First-principles data

Within r2SCAN+rVV10, Ga3AsTe2Se (space group Cm) is found to have a ΔHf of -0.46 eV/atom.